rev-vdW-DF2//r2SCAN+rVV10 predicts that the reaction O-SiMe2Cl* + NH3 → O-SiMe2(NH2)* + HCl (co-reactant's ligand exchange; following O-H* + SiMe2Cl2 → O-SiMe2Cl* + HCl; the grafted Si is bonded to one O of the surface) on α-cristobalite SiO2(101) slab with 4.9 single Si–OH groups per square nanometer of surface (1.63 nm² surface cell) (remark: not checked against measurements) has an adsorption energy before reaction (negative if bound) of -0.67 eV, a reaction energy (from the separated reactants to the separated products) of 0.34 eV, a reaction energy (from the separated reactants to the separated products, at the best site found) of 0.25 eV, a reaction energy (from the separated reactants to the adsorbed products, before desorption) of -0.18 eV and a desorption energy of the gaseous product of 0.52 eV.
rev-vdW-DF2//r2SCAN+rVV10 gives the etch step Br2(g) → Br (held as an anion, near the surface but with no covalent bond to it) + Br (on a further Ge and a further Ge), with the surface's Ge-Ge parted (the first reaction of Br2 near the Ge-Ge back bond of (*Ge)2GeBr2; once the site has reacted with 1 HBr) on Ge(100)-(2×1), with one H on each dimer atom (1.28 nm² cell) (remark: not checked against measurements) an adsorption energy before reaction (negative if bound) of -0.53 eV and a reaction energy (from the separated reactants to the product) of -0.78 eV.
HSE06-D3(BJ)//r2SCAN+rVV10 gives the reaction O-H* + Mg(EtCp)2 → O-Mg(EtCp)* + EtCpH (first ligand exchange) on (0001) surface of α-Al2O3, hydroxylated with 15.3 bridging OH per nm² (1.37 nm² surface cell) (remark: not checked against measurements; a ligand has slipped in that state) an adsorption energy before reaction (negative if bound) of -2.01 eV.
rev-vdW-DF2//r2SCAN+rVV10 gives the etch step COF2(g) → COF (on 1 Si) + F (on 1 Si) (COF2 breaking its C-F bond) on bare Si(111)-(2×2) with adatoms and rest atoms (surface unit cell of 1.54 nm²) (remark: not checked against measurements) an adsorption energy before reaction (negative if bound) of -0.23 eV and a reaction energy (from the separated reactants to the product) of -3.17 eV.
RPBE//r2SCAN+rVV10 gives the reaction N-SiMe(NMe2)2* + NH3 → N-SiMe(NH2)(NMe2)* + HNMe2 (co-reactant's ligand exchange; following N-H* + SiMe(NMe2)3 → N-SiMe(NMe2)2* + HNMe2; the grafted Si is bonded to one NH of the surface) on NH2/NH-terminated β-Si3N4(0001) (6.0 and 6.0 nm⁻², respectively) (1.50 nm² surface cell) (remark: not checked against measurements) an adsorption energy before reaction (negative if bound) of -0.03 eV, a reaction energy (from the separated reactants to the separated products) of -0.44 eV, a reaction energy (from the separated reactants to the adsorbed products, before desorption) of -0.35 eV and a desorption energy of the gaseous product of -0.09 eV.
HSE06-D3(BJ)//r2SCAN+rVV10 gives the reaction NH3(g) + Cl* → NH2* + HCl(g) (exchange with a surface group; the molecule's H atom bonds to the surface group's Cl atom, and the rest of the molecule stays on the surface) at a surface Ga atom on otherwise clean GaN(11-20) (a neighbouring N bears H, 1.14 nm² cell) (remark: not checked against measurements) an adsorption energy before reaction (negative if bound) of -1.95 eV and a reaction energy (from the separated reactants to the separated products) of 1.01 eV.